reaction TiCpCl3(g) + 21/4 SiH3Cl(g) → TiSi2(s) + CpH(g) + 7/4 SiHCl3(g) + 3/2 SiCl2(g) + 13/2 H2(g) | ωB97M-V with measured sublimation enthalpies and rev-vdW-DF2's formation energy of the solid (remark: this method missed its lab check) | ΔrH(298 K): 1.45 eV
OSG (SiCOH) with one methyl group per Si atom (modeled as Si22C22O33H66), reaction Si-O + HBr → Si-Br + H-O of one molecule with one Si-O bond, at one 1.64 Å bond picked for a low transition state, with the attacked Si bonded to O at 1.62, O at 1.64, O at 1.65 and C at 1.84 Å, and the leaving O to 2 Si at an angle of 127° to the bond, at the transition state | r²SCAN+rVV10 (remark: the glass is a bond-switching model) | r(Si_attacked–O_leaving): 2.13 Å | distance between the attacked Si and the Br of the molecule: 2.50 Å | distance between the Br of the molecule and the transferred H: 2.20 Å | internuclear distance r from the migrating H to the leaving-group O: 0.98 Å